Calculated properties

formula & system & theory & remark & result \\
\hline
clean Si(100)-p(2×2) surface with asymmetric dimers & C atom (bonded to 3 C) of intact adsorbed Pt(MeCp)Me3, adsorption density 0.85 nm⁻² & r2SCAN+rVV10 & partly dissociated, with a bond stretched by over 18%; at best metastable, as a reacted form is lower & shortest C-C bond distance 1.37 Å; longest C–C bond 1.49 Å; height relative to the topmost heavy atom of the surface before adsorption 2.9 Å \\
antipolar Pbca phase of Hf$_{0.5}$Zr$_{0.5}$O$_2$ with La substituted on 6.25% of the cation sites and 1.56% of the O sites vacant for charge compensation & in-plane lattice fixed to the polar phase's (111) plane at 0% biaxial strain, most stable orientation of this phase, one Hf$_{15}$Zr$_{15}$La$_2$O$_{63}$ special quasirandom structure & r2SCAN & not checked against measurements & ΔE relative to the polar Pca2_1 film -6.4 meV per formula unit \\